DFT-r2SCAN predicts that HoNiSn (Pnma, No. 62) has a ρλ figure of merit along the worst transport axis of 24.9 ×10⁻¹⁶ Ω m². DFT-r2SCAN predicts that Th₆C₃N₂H (C2/m, No. 12) has a ρλ figure of merit along the worst transport axis of 20.7 ×10⁻¹⁶ Ω m². DFT-r2SCAN gives LaAg₂F₆ (C2/m, No. 12) a ρλ figure of merit along the worst transport axis of 227 ×10⁻¹⁶ Ω m² and a degree of transport spin polarisation of -100 %. DFT-r2SCAN gives Sc3Ag3Ge2Si (P-62m) a ρλ figure of merit along the worst transport axis of 162 ×10⁻¹⁶ Ω m². DFT-r2SCAN predicts that Nb₂Ru₅Ge (Pbam, No. 55) has a ρλ figure of merit along the worst transport axis of 24.5 ×10⁻¹⁶ Ω m². DFT-r2SCAN gives Ni2Pd3 (C2/c) a ρλ figure of merit along the worst transport axis of 11.4 ×10⁻¹⁶ Ω m² and a degree of transport spin polarisation of 47 %. DFT-r2SCAN predicts that Ba₃YAl₈ (R3m, No. 160) has a ρλ figure of merit along the worst transport axis of 23.9 ×10⁻¹⁶ Ω m². DFT-r2SCAN gives Ti6MoGa (P-6m2) a ρλ figure of merit along the worst transport axis of 18.6 ×10⁻¹⁶ Ω m². DFT-r2SCAN predicts that VMn4Co10Ga5 (R-3m) has a ρλ figure of merit along the worst transport axis of 990 ×10⁻¹⁶ Ω m². DFT-r2SCAN gives LaNiRhGa₂ (P4/nmm, No. 129) a ρλ figure of merit along the worst transport axis of 24.6 ×10⁻¹⁶ Ω m². DFT-r2SCAN gives FeNi4Rh (P6/mmm) a ρλ figure of merit along the worst transport axis of 11.8 ×10⁻¹⁶ Ω m² and a degree of transport spin polarisation of 21 %. DFT-r2SCAN predicts that Y2Ge2Bi (P4/mbm) has a ρλ figure of merit along the worst transport axis of 23.0 ×10⁻¹⁶ Ω m².